Simulation summary

formula	symmetry	case	theory	remark	result
4H-silicon carbide	-	As interstitial (As(i))	DD-RSH-CAM	a lower state may be missing; the guest may have taken a host atom's site; this method missed its lab check	(2+/+) double donor level above the valence band 1.24 eV; (2+/+) double donor level below the conduction band 2.10 eV; (+/0) donor level above the valence band 2.38 eV; (+/0) donor level below the conduction band 0.96 eV; (0/-) acceptor level below the conduction band 0.65 eV
RhCl3* → RhCl2* + Cl* on the Si-terminated MnP-type RhSi(011) surface (b < a < c setting) with 12.6 Si nm⁻² preadsorbed	-	1.58 nm² surface supercell	rev-vdW-DF2	this method missed its lab check on clean surfaces' barriers; the surface itself rearranges; the layer rearranges into a higher form than its reference, and a lower one may exist; it may split as it lands; the search may have missed a lower arrangement of the layer; only an estimate, as no saddle converged	ETS − EIS, with the adsorbed reactant as initial state 0.38 eV
isolated Ni atom dissolved in low-density a-SiO2	-	for q = +1, averaged over cells with only the lowest-energy site of each counted	r²SCAN	the glass is a bond-switching model	Bader charge on the Ni atom 0.77 e; total spin moment M_tot 1 Bohr magnetons
a-InZnO (In:Zn = 1:3)	-	O atom (bonded to 1 In and 3 Zn; 3.95 Å from the defect) at interstitial H (charge -1; as a hydroxyl; nearest metals Zn at 2.3 Å, Zn at 2.5 Å, Zn at 2.7 Å, In at 2.7 Å and In at 2.7 Å)	r²SCAN	such values missed their lab check; a learned potential made the glass; it may ionize in a larger cell; metals trap two of the electrons, and in HSE06 such forms are almost never as stable as charge +1	C_Q (e²qQ/h) of ¹⁷O 2.29 MHz; ηQ 0.43
Si-site C complexed with H in the vicinity of the interface between SiO2 and basal-plane 4H-SiC	-	depth 1.4 Å in the 4H-SiC, SiO2 on C-face (000-1), interface 2	r²SCAN	one site in one model; this method missed its lab check	r(C-H) at charge +1 1.096 Å; ν̃_harm(C-H), charge state +1 2842 1/cm; anharmonic carbon-hydrogen stretching wavenumber, charge +1 2638 1/cm; harmonic ν(C-D) at q = +1 2087 1/cm; anharmonic C-D stretching frequency, charge state +1 1976 1/cm
HfO2	Pca21	Y on Hf's site next to Zr on Hf's site, charge 0, spin 1/2, about C1 symmetry, nucleus: O with 3 Hf at 2.05 to 2.15 Å, 2.7 Å from the atom with the most spin	HSE	the electron may be partly the host's own	local p-channel spin population (PAW-sphere projection) 0.033 electrons
bare cubic TaN(100), distorted	-	C atom (bonded to 3 H and Ga) of intact adsorbed GaMe3, coverage 0.65 per nm²	r²SCAN+rVV10	the thin slab distorts; the surface is metastable, as it has a lower form	C–H bond length 1.09 Å; C–Ga bond length 1.98 Å; height z (z = 0 at the top heavy atom of the adsorbate-free surface) 2.5 Å
CCCH2O/Ir(100)	-	-	rev-vdW-DF2	-	net Bader charge of the adsorbate -0.87 e; ΔΦ upon adsorption (1 adsorbate per 1.19 nm²) -0.47 eV; highest harmonic vibrational frequency of the adsorbate 2974 1/cm
wurtzite aluminum nitride	P63mc, No. 186	Li-C pair (LiAl–CN), charge -2, C3v symmetry, atom: the defect's Li, with 3 N and 1 C as neighbours	r²SCAN	-	largest eigenvalue of the on-site force-constant matrix (all other atoms held fixed) 6.27 eV/Å²; on-site IFC (intermediate axis, other atoms fixed) 6.09 eV/Å²; on-site force constant along the softest direction (all other atoms fixed) 4.20 eV/Å²
hexagonal tungsten carbide	P-6m2, No. 187	freestanding 3.03-nm-thick (10-10)-oriented thin film, 24 atomic layers thick, inequivalent surfaces, C termination on top	PBEsol on rescaled r²SCAN geometries	functionals differ widely on its moments	electronic density of states at the Fermi energy, N(EF) 0.236 states/(eV atom)
gas-phase dissociative ionization e⁻ + CrCp(CO)2(NO) → Cr(CO)2(NO) + Cp⁺ + 2 e⁻	-	-	PBE0-D3(BJ)//ωB97X-D3(BJ)	not checked against measurements; the double hybrid and the other functionals disagree	thermodynamic threshold energy at 0 K 12.50 eV
dangling bond on an In atom bonded to two P and one O, close to the interface of In-terminated InP(001) with HfO2	-	0.9 Å into the InP from interface 2, the lower cation-terminated (001) face of InP against HfO2, total charge +1, reaction: In-H → bare In + H in a nearby bond	HSE	one path at one site in one model; an end point may not be fully relaxed; the products have a lower arrangement; not checked against measurements	EFS relative to neutral passivated site + hole at InP VBM -0.32 eV